Calculated properties

At the rigid-ion Morse (force field) level, TiZnO$_3$ (space group Pna2$_1$, orthorhombic) (remark: doubtful) shows a compression modulus of 167 GPa. According to Stillinger-Weber (force field), Hg4TeSe3 (space group P-43m) has a compression modulus of 49 GPa. At the GGA-PBEsol level, L12 AgAu3 (space group Pm-3m) shows a compression modulus of 161 GPa. At the GGA-PBEsol level, FeBiLaScO$_6$ (space group R3, rhombohedral) (remark: not the ground state) shows a compression modulus of 120 GPa. According to PET-OMat-S (machine-learned potential), NiCo$_2$Ti$_3$Si$_3$ (space group Amm2, orthorhombic) has a compression modulus of 174 GPa. According to MACE-MPA-0 (machine-learned potential), WGeSi (space group I4mm, tetragonal) has a compression modulus of 214 GPa. According to Stillinger-Weber (force field), Cd$_4$TeSe$_3$ (space group P$\bar{4}$3m, cubic) has a compression modulus of 51 GPa. According to PET-OMat-S (machine-learned potential), fcc Ir (space group Fm$\bar{3}$m, cubic) has a compression modulus of 334 GPa. Experiment gives it a bulk modulus of 357 GPa. According to MACE-MPA-0 (machine-learned potential), In$_6$GaB$_2$Al$_3$Sb$_{12}$ (space group P1, triclinic) has a compression modulus of 47 GPa. According to GGA-PBE, MnCoLuSi$_2$ (space group I$\bar{4}$m2, tetragonal) has a compression modulus of 139 GPa. At the GGA-PBE level, BiSc$_2$O$_4$Br (space group P4/mmm, tetragonal) shows a compression modulus of 93 GPa. According to GGA-PBE, ZrTiGe2Si2 (space group F222) has a compression modulus of 122 GPa. At the PET-OMat-S+D3(BJ) (machine-learned potential) level, SnTiS$_4$ (space group Imma, orthorhombic) shows a compression modulus of 46 GPa. According to PET-OMat-S+D3(BJ) (machine-learned potential), Y2ScAlN4 (space group P2/m) has a compression modulus of 183 GPa. At the PET-OMat-S (machine-learned potential) level, In$_2$ScYN$_4$ (space group Pmm2, orthorhombic) shows a compression modulus of 158 GPa. According to GGA-PBE, GaInSb$_2$ (space group P3m1, trigonal) has a compression modulus of 40 GPa. According to r2SCAN+rVV10, PtNi$_3$Y$_4$Sb$_4$ (space group P$\bar{4}$3m, cubic) has a compression modulus of 103 GPa. According to GGA-PBE, diamond cubic Si has a compression modulus of 89 GPa. Experimentally, it has a bulk modulus of 98 GPa (diamond). At the RPBE level, fcc Au shows a compression modulus of 122 GPa. Measurements on it find a bulk modulus of 172 GPa. According to SevenNet-l3i5 (machine-learned potential), NbW$_2$C$_3$ (space group Cm, monoclinic) has a compression modulus of 301 GPa. At the GGA-PBE level, ZnCuBe$_4$ (space group F$\bar{4}$3m, cubic) shows a compression modulus of 125 GPa. According to GGA-PBE, CrMo$_3$N$_4$ (space group P$\bar{6}$m2, hexagonal) (remark: doubtful) has a compression modulus of 346 GPa. According to PET-OMat-S (machine-learned potential), Ga3Al3As3Bi2Sb (space group Cm) has a compression modulus of 49 GPa. According to GGA-PBEsol, Sn$_8$AuPd (space group C222, orthorhombic) has a compression modulus of 65 GPa.